Computed values

CdI2-type SnSe₂, pressurized to 1 GPa; PBE+D3(BJ) (remark: without LO-TO splitting); highest Γ-point phonon frequency: 242 cm⁻¹